[r2SCAN+SOC] tetragonal WNi6Ga (space group P4/mmm), In substituting for Ga, 1 out of 4: near-Fermi-level density of states (DOS, window half-width ≈ 0.4 eV) = 0.694 states/eV per atom